We ran r²SCAN+rVV10 on 62.8HfO2–16.3Al2O3–20.9SiO2 glass (mol%) (remark: a learned potential made the glass) and found that its mass density (ρ) is 6.453 g/cm^3, its Young's modulus E is 125 GPa, its cation coordination number (mean) is 5.38, its mean nearest-neighbour bond distance is 1.969 Å and its energy of formation is -3.43 eV/atom.
When glassy Fe56B24Zr20 is calculated with DFT (r2SCAN) (remark: a learned potential made the glass), the mass density (ρ) is 7.011 g/cm^3, the average coordination number Z is 11.8, the mean nearest-neighbour bond distance is 2.579 Å and the energy of formation is -0.0794 eV/atom.
We ran r²SCAN+rVV10 on 61.4TiO2–32.8HfO2–5.8Nb2O5 glass (mol%) (remark: a learned potential made the glass) and found that its mass density (ρ) is 5.835 g/cm^3, its Young's modulus E is 124 GPa, its cation coordination number (mean) is 5.99, its mean nearest-neighbour bond distance is 2.007 Å and its energy of formation is -3.36 eV/atom.
When Al0.33Sr0.3Hf0.28Zr0.09O1.079N0.304 glass is calculated with r²SCAN+rVV10 (remark: a learned potential made the glass), the mass density (ρ) is 5.625 g/cm^3, the Young's modulus E is 106 GPa, the cation coordination number (mean) is 5.40, the mean nearest-neighbour bond distance is 2.211 Å and the energy of formation is -2.96 eV/atom.
When 65.1SnO2–11Ga2O3–18.6ZnO–5.2In2O3 glass (mol%) is calculated with r²SCAN+rVV10 (remark: a learned potential made the glass), the mass density (ρ) is 6.287 g/cm^3, the Young's modulus E is 122 GPa, the cation coordination number (mean) is 5.38, the mean nearest-neighbour bond distance is 2.037 Å and the energy of formation is -1.78 eV/atom.
When glassy Co80Zr15Al5 is calculated with DFT (r2SCAN) (remark: a learned potential made the glass), the mass density (ρ) is 8.127 g/cm^3, the average coordination number Z is 12.4, the mean nearest-neighbour bond distance is 2.620 Å and the energy of formation is -0.0325 eV/atom.
When amorphous La52Si30Al11Ti7 oxide is calculated with r²SCAN+rVV10 (remark: a learned potential made the glass), the mass density (ρ) is 4.890 g/cm^3, the Young's modulus E is 80.5 GPa, the cation coordination number (mean) is 5.84, the mean nearest-neighbour bond distance is 2.239 Å and the energy of formation is -3.49 eV/atom.
We ran r²SCAN+rVV10 on 40.3In2O3–21Ga2O3–24.2ZnO–14.5SiO2 glass (mol%) (remark: a learned potential made the glass) and found that its mass density (ρ) is 5.914 g/cm^3, its Young's modulus E is 107 GPa, its cation coordination number (mean) is 4.98, its mean nearest-neighbour bond distance is 2.036 Å and its energy of formation is -1.94 eV/atom.
When amorphous In40Sn26Mg24W10 oxide is calculated with r²SCAN+rVV10 (remark: a learned potential made the glass), the mass density (ρ) is 6.207 g/cm^3, the Young's modulus E is 105 GPa, the cation coordination number (mean) is 5.56, the mean nearest-neighbour bond distance is 2.079 Å and the energy of formation is -2.06 eV/atom.
When amorphous Sn13Sb6Ge5Se76 is calculated with r²SCAN+rVV10 (remark: a learned potential made the glass), the mass density (ρ) is 4.736 g/cm^3, the Young's modulus E is 17.8 GPa, the average coordination number Z is 2.50, the mean nearest-neighbour bond distance is 2.502 Å and the energy of formation is -0.144 eV/atom.
We ran r²SCAN+rVV10 on 25.7In2O3–34.2SiO2–34.2SnO2–5.9Al2O3 glass (mol%) (remark: a learned potential made the glass) and found that its mass density (ρ) is 5.360 g/cm^3, its Young's modulus E is 109 GPa, its cation coordination number (mean) is 5.22, its mean nearest-neighbour bond distance is 1.996 Å and its energy of formation is -2.21 eV/atom.
When amorphous Sn37In31Si23Hf9 oxide is calculated with r²SCAN+rVV10 (remark: a learned potential made the glass), the mass density (ρ) is 6.021 g/cm^3, the Young's modulus E is 112 GPa, the cation coordination number (mean) is 5.44, the mean nearest-neighbour bond distance is 2.028 Å and the energy of formation is -2.21 eV/atom.
When 56.4HfO2–37.2BaO–6.4Al2O3 glass (mol%) is calculated with r²SCAN+rVV10 (remark: a learned potential made the glass), the mass density (ρ) is 6.940 g/cm^3, the Young's modulus E is 79.1 GPa, the cation coordination number (mean) is 6.12, the mean nearest-neighbour bond distance is 2.342 Å and the energy of formation is -3.51 eV/atom.
We ran r²SCAN+rVV10 on 69Al2O3–31Ta2O5 glass (mol%) (remark: a learned potential made the glass) and found that its mass density (ρ) is 5.230 g/cm^3, its Young's modulus E is 131 GPa, its cation coordination number (mean) is 4.97, its mean nearest-neighbour bond distance is 1.871 Å and its energy of formation is -3.14 eV/atom.
We ran r²SCAN+rVV10 on 64.8SiO2–13.6Al2O3–21.6ZrO2 glass (mol%) (remark: a learned potential made the glass) and found that its mass density (ρ) is 2.992 g/cm^3, its Young's modulus E is 89.2 GPa, its cation coordination number (mean) is 4.41, its mean nearest-neighbour bond distance is 1.778 Å and its energy of formation is -3.11 eV/atom.
When 37.9Bi2O3–62.1TeO2 glass (mol%) is calculated with r²SCAN+rVV10 (remark: a learned potential made the glass), the mass density (ρ) is 7.256 g/cm^3, the Young's modulus E is 45.6 GPa, the cation coordination number (mean) is 4.95, the mean nearest-neighbour bond distance is 2.205 Å and the energy of formation is -1.24 eV/atom.
We ran r²SCAN+rVV10 on Al0.63La0.37O0.879N0.414 glass (remark: a learned potential made the glass) and found that its mass density (ρ) is 4.629 g/cm^3, its Young's modulus E is 117 GPa, its cation coordination number (mean) is 5.01, its mean nearest-neighbour bond distance is 2.163 Å and its energy of formation is -2.74 eV/atom.
We ran r²SCAN+rVV10 on 28.1Ga2O3-56.1SnO2-15.8In2O3 glass (mol%) (remark: a learned potential made the glass) and found that its mass density (ρ) is 6.265 g/cm^3, its Young's modulus E is 129 GPa, its cation coordination number (mean) is 5.33, its mean nearest-neighbour bond distance is 2.028 Å and its energy of formation is -1.85 eV/atom.
We ran r²SCAN+rVV10 on 87.6SiO2–6.7P2O5–5.6Al2O3 glass (mol%) (remark: a learned potential made the glass) and found that its mass density (ρ) is 2.312 g/cm^3, its Young's modulus E is 70.8 GPa, its cation coordination number (mean) is 4.03, its mean nearest-neighbour bond distance is 1.624 Å and its energy of formation is -2.89 eV/atom.
We ran r²SCAN+rVV10 on amorphous Ge18Se82 (remark: a learned potential made the glass) and found that its mass density (ρ) is 4.201 g/cm^3, its Young's modulus E is 13.5 GPa, its average coordination number Z is 2.36, its mean nearest-neighbour bond distance is 2.373 Å and its energy of formation is -0.0747 eV/atom.
When Sn14Se86 glass is calculated with r²SCAN+rVV10 (remark: a learned potential made the glass), the mass density (ρ) is 4.520 g/cm^3, the Young's modulus E is 13.2 GPa, the average coordination number Z is 2.31, the mean nearest-neighbour bond distance is 2.469 Å and the energy of formation is -0.0556 eV/atom.
When 56.2ZnO–31.5HfO2–12.4In2O3 glass (mol%) is calculated with r²SCAN+rVV10 (remark: a learned potential made the glass), the mass density (ρ) is 7.210 g/cm^3, the Young's modulus E is 108 GPa, the cation coordination number (mean) is 5.12, the mean nearest-neighbour bond distance is 2.069 Å and the energy of formation is -2.34 eV/atom.
When 58.7Ta2O5–41.3TiO2 glass (mol%) is calculated with r²SCAN+rVV10 (remark: a learned potential made the glass), the mass density (ρ) is 6.852 g/cm^3, the Young's modulus E is 98.3 GPa, the cation coordination number (mean) is 5.65, the mean nearest-neighbour bond distance is 1.952 Å and the energy of formation is -3.09 eV/atom.
We ran r²SCAN+rVV10 on Ge44As25Se31 glass (remark: a learned potential made the glass) and found that its mass density (ρ) is 4.870 g/cm^3, its Young's modulus E is 36.5 GPa, its average coordination number Z is 3.15, its mean nearest-neighbour bond distance is 2.475 Å and its energy of formation is -0.0236 eV/atom.
When 81.7HfO2–18.3Sc2O3 glass (mol%) is calculated with r²SCAN+rVV10 (remark: a learned potential made the glass), the mass density (ρ) is 7.825 g/cm^3, the Young's modulus E is 134 GPa, the cation coordination number (mean) is 6.21, the mean nearest-neighbour bond distance is 2.103 Å and the energy of formation is -3.74 eV/atom.
When amorphous As46Ga9S37.4Se7.7 is calculated with a learned potential, the mass density (ρ) is 3.709 g/cm^3, the number density (ρN) is 38.01 atoms/nm³ and the MCN is 2.683.
We ran r²SCAN+rVV10 on Si0.53Y0.34Ca0.07Sr0.06O1.3N0.266 glass (remark: a learned potential made the glass) and found that its mass density (ρ) is 3.761 g/cm^3, its Young's modulus E is 98.9 GPa, its cation coordination number (mean) is 5.16, its mean nearest-neighbour bond distance is 2.087 Å and its energy of formation is -3.02 eV/atom.
When Hf0.42Al0.29Zr0.2La0.09O1.479N0.221 glass is calculated with r²SCAN+rVV10 (remark: a learned potential made the glass), the mass density (ρ) is 6.821 g/cm^3, the Young's modulus E is 129 GPa, the cation coordination number (mean) is 5.71, the mean nearest-neighbour bond distance is 2.094 Å and the energy of formation is -3.29 eV/atom.
When 34.4Al2O3–18.3Y2O3–29SiO2–18.3HfO2 glass (mol%) is calculated with r²SCAN+rVV10 (remark: a learned potential made the glass), the mass density (ρ) is 4.412 g/cm^3, the Young's modulus E is 124 GPa, the cation coordination number (mean) is 5.08, the mean nearest-neighbour bond distance is 1.974 Å and the energy of formation is -3.40 eV/atom.
When 42.9Ta2O5–57.1ZrO2 glass (mol%) is calculated with r²SCAN+rVV10 (remark: a learned potential made the glass), the mass density (ρ) is 6.821 g/cm^3, the Young's modulus E is 110 GPa, the cation coordination number (mean) is 6.01, the mean nearest-neighbour bond distance is 2.039 Å and the energy of formation is -3.26 eV/atom.
When 24.2Al2O3–40.3GeO2–25.5ZrO2–10.1La2O3 glass (mol%) is calculated with r²SCAN+rVV10 (remark: a learned potential made the glass), the mass density (ρ) is 4.608 g/cm^3, the Young's modulus E is 104 GPa, the cation coordination number (mean) is 5.29, the mean nearest-neighbour bond distance is 2.035 Å and the energy of formation is -2.92 eV/atom.
When 55Ta2O5–32.6TiO2–12.4GeO2 glass (mol%) is calculated with r²SCAN+rVV10 (remark: a learned potential made the glass), the mass density (ρ) is 6.658 g/cm^3, the Young's modulus E is 89.4 GPa, the cation coordination number (mean) is 5.46, the mean nearest-neighbour bond distance is 1.933 Å and the energy of formation is -2.97 eV/atom.